Simulation summary

monoclinic KSbB2O6 [Cc, #9] was studied in r2SCAN, where its elastic modulus c46 equals 36.0 GPa.

trigonal GaSiAsSe [P3m1, #156] was studied in r²SCAN+rVV10 and r²SCAN, where its elastic modulus c11 equals 128 GPa, its elastic modulus c12 equals 28.7 GPa, its elastic modulus c13 equals 12.3 GPa, its elastic modulus c33 equals 26.8 GPa, its elastic modulus c44 equals 8.8 GPa and its elastic modulus c14 equals -5.0 GPa.

Within PBEsol+U, cubic FeN [F-43m, #216] is found to have an elastic modulus c11 of 220 GPa, an elastic modulus c12 of 144 GPa and an elastic modulus c44 of 72.9 GPa.

Within r2SCAN, rhombohedral CaSc2TiO6 [R3, #146] is found to have an elastic modulus c11 of 305 GPa, an elastic modulus c12 of 148 GPa, an elastic modulus c13 of 103 GPa, an elastic modulus c33 of 249 GPa, an elastic modulus c44 of 73.2 GPa and an elastic modulus c14 of 9.7 GPa.

Within r2SCAN, monoclinic BaZrGe2O7 [C2, #5] is found to have an elastic modulus c44 of 77.7 GPa, an elastic modulus c55 of 72.3 GPa, an elastic modulus c66 of 41.8 GPa, an elastic modulus c15 of -1.3 GPa, an elastic modulus c25 of 37.2 GPa and an elastic modulus c35 of 18.5 GPa.

Within r²SCAN and HSE06, orthorhombic SrCaCuO3 [Imm2, #44] is found to have an elastic modulus c11 of 175 GPa, an elastic modulus c12 of 48.3 GPa, an elastic modulus c13 of 53.2 GPa, an elastic modulus c22 of 239 GPa, an elastic modulus c23 of 103 GPa and an elastic modulus c33 of 245 GPa.

Bi3MnO7 [Pm] was studied in r²SCAN+U and HSE06, where its elastic modulus c44 equals 54.5 GPa, its elastic modulus c55 equals 42.8 GPa, its elastic modulus c66 equals 57.0 GPa, its elastic modulus c15 equals -2.5 GPa, its elastic modulus c25 equals -16.2 GPa and its elastic modulus c35 equals -9.8 GPa.

Within r²SCAN+rVV10 and r²SCAN, monoclinic In2Se5 [Cc, #9] is found to have an elastic modulus c46 of -0.2 GPa.

Mg4Te3S [Pmn21] was studied in r²SCAN+rVV10 and r²SCAN, where its elastic modulus c44 equals 12.6 GPa, its elastic modulus c55 equals 12.8 GPa and its elastic modulus c66 equals 13.5 GPa.

Sm3CuSiS7 [P63] was studied in r2SCAN, where its elastic modulus c11 equals 132 GPa, its elastic modulus c12 equals 42.8 GPa, its elastic modulus c13 equals 52.6 GPa, its elastic modulus c33 equals 109 GPa and its elastic modulus c44 equals 39.4 GPa.

Zn2VO3(PO4) [Cm] was studied in r2SCAN, where its elastic modulus c44 equals 59.6 GPa, its elastic modulus c55 equals 44.7 GPa, its elastic modulus c66 equals 20.3 GPa, its elastic modulus c15 equals 34.1 GPa, its elastic modulus c25 equals 13.6 GPa and its elastic modulus c35 equals 11.5 GPa.

Within r2SCAN, monoclinic ordered ZnSnAs0.5P1.5 [C2, #5] is found to have an elastic modulus c46 of 0.0 GPa.

orthorhombic BaS3 [P21212, #18] was studied in r²SCAN+rVV10 and r²SCAN, where its elastic modulus c11 equals 65.2 GPa, its elastic modulus c12 equals 19.3 GPa, its elastic modulus c13 equals 16.2 GPa, its elastic modulus c22 equals 73.9 GPa, its elastic modulus c23 equals 17.1 GPa and its elastic modulus c33 equals 74.7 GPa.

Within r2SCAN, chalcopyrite ZnGeAs2 is found to have an elastic modulus c11 of 110 GPa, an elastic modulus c12 of 49.4 GPa, an elastic modulus c13 of 50.2 GPa, an elastic modulus c33 of 110 GPa, an elastic modulus c44 of 57.1 GPa and an elastic modulus c66 of 55.9 GPa.

orthorhombic BaCaZnBi2 [Cmc21, #36] was studied in r²SCAN+rVV10 and r²SCAN, where its elastic modulus c44 equals 14.0 GPa, its elastic modulus c55 equals 24.1 GPa and its elastic modulus c66 equals 38.4 GPa.

rhombohedral ordered Cd0.5Zn0.5Se0.5S0.5 [R3m, #160] was studied in r2SCAN, where its elastic modulus c11 equals 90.2 GPa, its elastic modulus c12 equals 41.5 GPa, its elastic modulus c13 equals 41.5 GPa, its elastic modulus c33 equals 117 GPa, its elastic modulus c44 equals 18.8 GPa and its elastic modulus c14 equals -8.4 GPa.

Within r²SCAN and HSE06, rhombohedral BiMg2ZrO6 [R3, #146] is found to have an elastic modulus c11 of 261 GPa, an elastic modulus c12 of 111 GPa, an elastic modulus c13 of 78.6 GPa, an elastic modulus c33 of 191 GPa, an elastic modulus c44 of 77.0 GPa and an elastic modulus c14 of 2.2 GPa.

Within r2SCAN, orthorhombic BaP10 [Cmc21, #36] is found to have an elastic modulus c11 of 155 GPa, an elastic modulus c12 of 9.0 GPa, an elastic modulus c13 of 8.0 GPa, an elastic modulus c22 of 40.8 GPa, an elastic modulus c23 of 8.8 GPa and an elastic modulus c33 of 57.4 GPa.

rhombohedral CaFe2Ti2(PO4)6 [R3, #146] was studied in r²SCAN+U and HSE06, where its elastic modulus c11 equals 110 GPa, its elastic modulus c12 equals 1.3 GPa, its elastic modulus c13 equals 50.9 GPa, its elastic modulus c33 equals 159 GPa, its elastic modulus c44 equals 60.1 GPa and its elastic modulus c14 equals -7.6 GPa.

tetragonal CuAlSnSe4 [I-4, #82] was studied in r²SCAN+rVV10 and r²SCAN, where its elastic modulus c11 equals 60.7 GPa, its elastic modulus c12 equals 30.8 GPa, its elastic modulus c13 equals 33.8 GPa, its elastic modulus c33 equals 65.3 GPa, its elastic modulus c44 equals 32.5 GPa and its elastic modulus c66 equals 34.1 GPa.

Within r2SCAN, ZnSiAsP [Cc] is found to have an elastic modulus c46 of -0.4 GPa.

CuPtPS2 [Cmc21] was studied in r2SCAN, where its elastic modulus c44 equals 35.6 GPa, its elastic modulus c55 equals 55.2 GPa and its elastic modulus c66 equals 58.7 GPa.

smirnite (Bi2O2(TeO3)) was studied in r²SCAN+rVV10 and r²SCAN, where its elastic modulus c11 equals 82.1 GPa, its elastic modulus c12 equals 35.2 GPa, its elastic modulus c13 equals 33.7 GPa, its elastic modulus c22 equals 93.5 GPa, its elastic modulus c23 equals 36.5 GPa and its elastic modulus c33 equals 106 GPa.

Within r²SCAN+rVV10 and r²SCAN, monoclinic CuCdAlTe3 [Cm, #8] is found to have an elastic modulus c46 of -5.8 GPa.

Within r2SCAN, CuAu-ordered GaAs0.5P0.5 is found to have an elastic modulus c11 of 159 GPa, an elastic modulus c12 of 25.7 GPa, an elastic modulus c13 of 55.2 GPa, an elastic modulus c33 of 130 GPa, an elastic modulus c44 of 66.1 GPa and an elastic modulus c66 of 37.1 GPa.

Within r²SCAN+U and HSE06, rhombohedral NiCo4VS8 [R3m, #160] is found to have an elastic modulus c44 of 60.1 GPa, an elastic modulus c55 of 41.0 GPa, an elastic modulus c66 of 51.9 GPa, an elastic modulus c15 of -18.4 GPa, an elastic modulus c25 of 1.2 GPa and an elastic modulus c35 of 3.1 GPa.

CuGaSeS [Cc] was studied in r2SCAN, where its elastic modulus c11 equals 132 GPa, its elastic modulus c12 equals 36.0 GPa, its elastic modulus c13 equals 63.0 GPa, its elastic modulus c22 equals 132 GPa, its elastic modulus c23 equals 63.4 GPa and its elastic modulus c33 equals 107 GPa.

monoclinic AsOF [Cc, #9] was studied in r²SCAN+rVV10 and r²SCAN, where its elastic modulus c11 equals 46.3 GPa, its elastic modulus c12 equals 1.3 GPa, its elastic modulus c13 equals 1.8 GPa, its elastic modulus c22 equals 23.4 GPa, its elastic modulus c23 equals 12.1 GPa and its elastic modulus c33 equals 60.5 GPa.

Within r2SCAN, BiInO3 [R3c] is found to have an elastic modulus c11 of 171 GPa, an elastic modulus c12 of 109 GPa, an elastic modulus c13 of 40.9 GPa, an elastic modulus c33 of 114 GPa, an elastic modulus c44 of 32.6 GPa and an elastic modulus c14 of 17.1 GPa.

tetragonal Mg2ZnWN4 [I-42m, #121] was studied in r2SCAN, where its elastic modulus c11 equals 196 GPa, its elastic modulus c12 equals 112 GPa, its elastic modulus c13 equals 113 GPa, its elastic modulus c33 equals 207 GPa, its elastic modulus c44 equals 86.0 GPa and its elastic modulus c66 equals 91.1 GPa.

Within r²SCAN+U and HSE06, tetragonal MnTaMoO6 [P42nm, #102] is found to have an elastic modulus c11 of 253 GPa, an elastic modulus c12 of 158 GPa, an elastic modulus c13 of 138 GPa, an elastic modulus c33 of 321 GPa, an elastic modulus c44 of 80.9 GPa and an elastic modulus c66 of 177 GPa.

orthorhombic ordered Mg0.75Hg0.25S [Pmn21, #31] was studied in r2SCAN, where its elastic modulus c11 equals 86.4 GPa, its elastic modulus c12 equals 49.1 GPa, its elastic modulus c13 equals 42.4 GPa, its elastic modulus c22 equals 86.0 GPa, its elastic modulus c23 equals 42.4 GPa and its elastic modulus c33 equals 94.5 GPa.